Simulation summary

GGA-PBEsol run on WPt2In (space group P4/mmm, No. 123) (remark: doubtful) finished: Fermi-surface average of vF = 4.140 10⁵ m/s